* Hg3CdS3Te (Pmn2_1): HSE06 (remark: doubtful: it includes the strain energy of another functional's geometry) E_mix (ref. Hg4S3Te and Cd4S3Te, both Pmn21) 1.013 meV per atom